DFT results

With r²SCAN+rVV10, we obtain for polar orthorhombic (Pca21) HfO2 with Ba on 3.12% of the cation sites and compensating vacancies on 1.56% of the O sites (clamped to the polar phase's (111) plane at -3% biaxial strain, in its own lowest orientation, one quasi-random Hf31BaO63 cell) a volume/cation of 32.20 Å3 and an average in-plane normal stress, (σ_1 + σ_2)/2, tension positive of -13.6 GPa.

With r²SCAN+rVV10, we obtain for polar orthorhombic (Pca21) HfO2 with Al on 6.25% of the cation sites and compensating vacancies on 1.56% of the O sites (clamped to the polar phase's (001) plane at +3% biaxial strain, in its own lowest orientation, one quasi-random Hf30Al2O63 cell) a volume/cation of 34.04 Å3 and an average in-plane normal stress, (σ_1 + σ_2)/2, tension positive of 7.6 GPa.

With r²SCAN+rVV10, we obtain for B1-phase AlN with Mg occupying 25% and Mo occupying 8.33% of cation sites (no applied stress, one SQS realization with cell contents Al₃₂Mg₁₂Mo₄N₄₈) a volume/cation of 17.71 Å3.

Calculations on antipolar o-ZrO₂ (Pbca) with 3.12% Mg cation substitution compensated by 1.56% vacancies on the O sublattice (lattice-matched to the polar phase's (111) plane under +1% biaxial strain, own minimum-energy orientation, cation disorder from a single Zr₃₁MgO₆₃ SQS) with r²SCAN+rVV10 yield a volume/cation of 34.19 Å3 and an average in-plane normal stress, (σ_1 + σ_2)/2, tension positive of 5.0 GPa.

With r²SCAN+rVV10, we obtain for wurtzite Al₀.₆₇Sc₀.₃₃N with Ti on 4.17% of the cation sites and C on 4.17% of the anion sites (zero external stress, single Al₃₀Sc₁₆Ti₂C₂N₄₆ SQS cell, concerted ferroelectric switching via layered hexagonal geometry) a transition-state cell volume normalised by the number of cation sites of 22.18 Å3, a c/a at the transition state of 1.285 and a computed electronic band gap (at the transition state) of 1.59 eV.

Calculations on Pca2₁ Hf₀.₅Zr₀.₅O₂ with 12.5% Gd on cation sites, compensated by vacancies on 3.12% of O sites ((001)-oriented film at +2% biaxial strain, single Hf₁₄Zr₁₄Gd₄O₆₂ special quasirandom structure) with r²SCAN+rVV10 yield a volume/cation of 35.37 Å3, a ⟨δ_polar⟩ of the anions from fluorite sites of 0.231 Å and an average in-plane normal stress, (σ_1 + σ_2)/2, tension positive of 7.4 GPa.

With r²SCAN+rVV10, we obtain for Hf₀.₅Zr₀.₅O₂ in the polar orthorhombic (Pca2₁) phase with anion-site N (3.12%) and compensating vacancies on 1.56% of the O sites ((001)-oriented film at +2% biaxial strain, single Hf₁₆Zr₁₆O₆₁N₂ special quasirandom structure) a volume/cation of 34.56 Å3, a ⟨δ_polar⟩ of the anions from fluorite sites of 0.255 Å and an average in-plane normal stress, (σ_1 + σ_2)/2, tension positive of 8.4 GPa.

With r²SCAN+rVV10, we obtain for layered hexagonal GaN alloyed with Sc (41.7% of the cation sublattice), flat layers imposed (epitaxially strained to the (0001) plane of the wurtzite phase at +3% biaxial strain, single Ga₂₈Sc₂₀N₄₈ SQS) a volume/cation of 23.46 Å3, a ratio of lattice constants c/a of 1.339 and an average in-plane normal stress, (σ_1 + σ_2)/2, tension positive of -6.0 GPa.

With r²SCAN+rVV10, we obtain for polar orthorhombic (Pca21) ZrO2 with Gd on 12.5% of the cation sites and compensating vacancies on 3.12% of the O sites ((111) film at +2% biaxial strain, one quasi-random Zr28Gd4O62 cell) (remark: the polar phase is strongly distorted; a more distorted form of the stress-free polar phase is lower) a volume/cation of 35.65 Å3, a ⟨δ_polar⟩ of the anions from fluorite sites of 0.207 Å and an average in-plane normal stress, (σ_1 + σ_2)/2, tension positive of 5.5 GPa.

With r²SCAN+rVV10, we obtain for polar orthorhombic (Pca21) HfO2 with Y on 6.25% of the cation sites, compensating vacancies on 1.56% of the O sites and uncompensated vacancies on 3.12% of the O sites (stress-free, one quasi-random Hf30Y2O61 cell) (remark: an electronic state is unsure) a volume/cation of 33.34 Å3 and a ⟨δ_polar⟩ of the anions from fluorite sites of 0.284 Å.

With r²SCAN+rVV10, we obtain for ZrO₂:Sc (6.25 cat%) in the monoclinic P21/c phase with compensating V_O on 1.56% of sites (lattice-matched to the polar phase's (111) plane under +1% biaxial strain, own minimum-energy orientation, cation disorder from a single Zr₃₀Sc₂O₆₃ SQS) a volume/cation of 33.52 Å3 and an average in-plane normal stress, (σ_1 + σ_2)/2, tension positive of -4.4 GPa.

With r²SCAN+rVV10, we obtain for La-doped wurtzite GaN with La on 16.7% of cation sites ((0001)-oriented film at +2% biaxial strain, single Ga₄₀La₈N₄₈ special quasirandom structure) a volume/cation of 25.99 Å3, a ratio of lattice constants c/a of 1.556, a mean internal coordinate u of 0.3861 and an average in-plane normal stress, (σ_1 + σ_2)/2, tension positive of 5.9 GPa.